Computed values

C7H5BrO2 (P2_1/c) | r2SCAN+rVV10 | mean Bader atomic volume of carbon: 10.0 Å³ | mean Bader atomic volume of hydrogen: 5.3 Å³ | mean Bader atomic volume of oxygen: 16.5 Å³ | mean Bader atomic volume of bromine: 37.2 Å³
BaZnSi (Pmmm) | r2SCAN | mean Bader atomic volume of barium: 28.7 Å³ | mean Bader atomic volume of zinc: 23.2 Å³ | mean Bader atomic volume of silicon: 28.4 Å³
Li2TlLaO4 (I-42m) | r2SCAN | mean Bader atomic volume of lithium: 3.2 Å³ | mean Bader atomic volume of thallium: 17.2 Å³ | mean Bader atomic volume of lanthanum: 18.9 Å³ | mean Bader atomic volume of oxygen: 15.3 Å³
KAgHgBr6 (P1) | r2SCAN+rVV10 | mean Bader atomic volume of potassium: 23.0 Å³ | mean Bader atomic volume of silver: 24.3 Å³ | mean Bader atomic volume of mercury: 23.6 Å³ | mean Bader atomic volume of bromine: 34.6 Å³
LiYF4 (I4_1/a) | r2SCAN | mean Bader atomic volume of lithium: 3.1 Å³ | mean Bader atomic volume of yttrium: 11.6 Å³ | mean Bader atomic volume of fluorine: 14.2 Å³
AgHgRhCl6 (P-31c) | r2SCAN | mean Bader atomic volume of silver: 20.0 Å³ | mean Bader atomic volume of mercury: 20.4 Å³ | mean Bader atomic volume of rhodium: 13.2 Å³ | mean Bader atomic volume of chlorine: 26.2 Å³
Sc2MgPd5 (Pbam) | r2SCAN | mean Bader atomic volume of scandium: 10.2 Å³ | mean Bader atomic volume of magnesium: 5.5 Å³ | mean Bader atomic volume of palladium: 20.6 Å³
PbRhIO6 (P312) | r2SCAN | mean Bader atomic volume of lead: 21.9 Å³ | mean Bader atomic volume of rhodium: 12.0 Å³ | mean Bader atomic volume of iodine: 9.2 Å³ | mean Bader atomic volume of oxygen: 14.1 Å³
Sn2I3Cl (C2/m) | r2SCAN+rVV10 | mean Bader atomic volume of tin: 24.8 Å³ | mean Bader atomic volume of iodine: 45.9 Å³ | mean Bader atomic volume of chlorine: 30.3 Å³
InCr2V2Te8 (Imm2) | r2SCAN+rVV10 | mean Bader atomic volume of indium: 23.6 Å³ | mean Bader atomic volume of chromium: 12.4 Å³ | mean Bader atomic volume of vanadium: 12.1 Å³ | mean Bader atomic volume of tellurium: 36.0 Å³
Ba4SrO5 (I4/m) | r2SCAN | mean Bader atomic volume of barium: 24.7 Å³ | mean Bader atomic volume of strontium: 18.0 Å³ | mean Bader atomic volume of oxygen: 17.6 Å³
Y13Sc3 (Amm2) | r2SCAN | mean Bader atomic volume of yttrium: 31.3 Å³ | mean Bader atomic volume of scandium: 30.5 Å³
W2MnFe3 (R-3m) | r2SCAN | mean Bader atomic volume of tungsten: 16.4 Å³ | mean Bader atomic volume of manganese: 10.7 Å³ | mean Bader atomic volume of iron: 11.2 Å³
Sc2PdGa9 (P4/mmm) | r2SCAN | mean Bader atomic volume of scandium: 11.3 Å³ | mean Bader atomic volume of palladium: 17.9 Å³ | mean Bader atomic volume of gallium: 17.5 Å³
Ba5Sr2Ta3O15 (I4) | r2SCAN | mean Bader atomic volume of barium: 23.1 Å³ | mean Bader atomic volume of strontium: 15.7 Å³ | mean Bader atomic volume of tantalum: 9.2 Å³ | mean Bader atomic volume of oxygen: 14.4 Å³
B2 YbMg | r2SCAN | mean Bader atomic volume of ytterbium: 24.6 Å³ | mean Bader atomic volume of magnesium: 32.8 Å³
Tl3YU2Se6 (C2/m) | r2SCAN+rVV10 | mean Bader atomic volume of thallium: 31.1 Å³ | mean Bader atomic volume of yttrium: 15.6 Å³ | mean Bader atomic volume of uranium: 22.5 Å³ | mean Bader atomic volume of selenium: 33.6 Å³
Sr2Au3Ga4Bi (P-4m2) | r2SCAN | mean Bader atomic volume of strontium: 19.7 Å³ | mean Bader atomic volume of gold: 28.5 Å³ | mean Bader atomic volume of gallium: 18.6 Å³ | mean Bader atomic volume of bismuth: 29.0 Å³
La6InGe2 (Immm) | r2SCAN | mean Bader atomic volume of lanthanum: 30.6 Å³ | mean Bader atomic volume of indium: 44.0 Å³ | mean Bader atomic volume of germanium: 30.4 Å³
La2NiGe (Pnma) | r2SCAN | mean Bader atomic volume of lanthanum: 25.1 Å³ | mean Bader atomic volume of nickel: 18.4 Å³ | mean Bader atomic volume of germanium: 32.7 Å³
RbTlCdBr4 (P2_1/m) | r2SCAN+rVV10 | mean Bader atomic volume of rubidium: 29.2 Å³ | mean Bader atomic volume of thallium: 32.2 Å³ | mean Bader atomic volume of cadmium: 20.1 Å³ | mean Bader atomic volume of bromine: 41.0 Å³
Ba7BiTe5 (Cmcm) | r2SCAN+rVV10 | mean Bader atomic volume of barium: 33.2 Å³ | mean Bader atomic volume of bismuth: 70.4 Å³ | mean Bader atomic volume of tellurium: 56.0 Å³
Ge2Te2S (Cmc2_1) | r2SCAN+rVV10 | mean Bader atomic volume of germanium: 18.6 Å³ | mean Bader atomic volume of tellurium: 32.4 Å³ | mean Bader atomic volume of sulfur: 25.9 Å³
Sc6AsS4 (Cmcm) | r2SCAN | mean Bader atomic volume of scandium: 12.2 Å³ | mean Bader atomic volume of arsenic: 32.6 Å³ | mean Bader atomic volume of sulfur: 24.5 Å³
RbK3(SO4)2 (P-3m1) | r2SCAN | mean Bader atomic volume of rubidium: 25.9 Å³ | mean Bader atomic volume of potassium: 20.7 Å³ | mean Bader atomic volume of sulfur: 3.6 Å³ | mean Bader atomic volume of oxygen: 17.8 Å³
Rb3BiS3 (P213) | r2SCAN+rVV10 | mean Bader atomic volume of rubidium: 28.3 Å³ | mean Bader atomic volume of bismuth: 33.0 Å³ | mean Bader atomic volume of sulfur: 38.2 Å³
FePd2Pt (P2_1/m) | r2SCAN | mean Bader atomic volume of iron: 10.2 Å³ | mean Bader atomic volume of palladium: 15.1 Å³ | mean Bader atomic volume of platinum: 17.8 Å³
SrZn2AlGe (I4mm) | r2SCAN | mean Bader atomic volume of strontium: 18.9 Å³ | mean Bader atomic volume of zinc: 20.0 Å³ | mean Bader atomic volume of aluminum: 15.1 Å³ | mean Bader atomic volume of germanium: 27.8 Å³
Ta3W2Ir (P4/mmm) | r2SCAN | mean Bader atomic volume of tantalum: 14.0 Å³ | mean Bader atomic volume of tungsten: 18.6 Å³ | mean Bader atomic volume of iridium: 20.5 Å³
Rh2HfGa (P4/mmm) | r2SCAN | mean Bader atomic volume of rhodium: 18.1 Å³ | mean Bader atomic volume of hafnium: 12.0 Å³ | mean Bader atomic volume of gallium: 13.1 Å³
Ta3Mn3C (I4_1md) | r2SCAN | mean Bader atomic volume of tantalum: 15.1 Å³ | mean Bader atomic volume of manganese: 13.8 Å³ | mean Bader atomic volume of carbon: 11.3 Å³
PbPaWO6 (P-31c) | r2SCAN | mean Bader atomic volume of lead: 22.6 Å³ | mean Bader atomic volume of protactinium: 16.7 Å³ | mean Bader atomic volume of tungsten: 9.9 Å³ | mean Bader atomic volume of oxygen: 15.3 Å³